Crystal, Symmetry, Method, Result
Gd2Zr2O5Se2, #139, r2SCAN, hole eff. mass (ab plane) 0.48 m_e
TlCuHfSe3, Cmcm, r2SCAN, mh* along a 0.24 m_e; c-axis hole effective mass 0.73 m_e
denningite-type CuMnTe4O10, -, r²SCAN+U, hole eff. mass (ab plane) 21 m_e; c-axis hole effective mass 5.4 m_e
Mn3Cr(PO4)6, #146, r²SCAN+U, hole eff. mass (ab plane) 12 m_e; c-axis hole effective mass 7.2 m_e
LiPbMoF6, P-31c, r²SCAN+U, hole eff. mass (ab plane) 3.7 m_e; c-axis hole effective mass 1.9 m_e
Mg5FeCl12, #12, r²SCAN+U+rVV10, mh* along a 4.0 m_e; hole mass along the b-axis 38 m_e
C6H6CoNO3P, P-1, r²SCAN+rVV10, hole effective mass mh* at 16° from [010] 6.1 m_e; effective mass of holes at 10° to the a-axis 35 m_e
NaI·H2O, #51, r²SCAN+rVV10, mh* along a 0.96 m_e; c-axis hole effective mass 1.5 m_e; hole mass along the b-axis 8.3 m_e
Ag2SeO3, P21/c, r2SCAN, effective mass of holes at 3° to the a-axis 2.2 m_e; hole mass along the b-axis 5.0 m_e; hole mass 3° off the ab-plane normal 8.7 m_e
CuIn3Sb2Te2, #115, r²SCAN+rVV10, hole eff. mass (ab plane) 0.57 m_e; c-axis hole effective mass 0.58 m_e